LC-ωPBE run on In2Ga3Al2N7 (Cm, no. 8), C incorporated on the N sublattice (CN) (next to 3 Al and 1 Ga), 1 in every 21 substituted finished: calculated energy gap between occupied and unoccupied states = 6.264 eV, cell spin magnetic moment = 1 μ_B, largest local spin magnetic moment μ_spin = 0.504 μ_B
r²SCAN run on Ba2HgSbBi (Cmc21, no. 36) finished: calculated energy gap between occupied and unoccupied states = 0.092 eV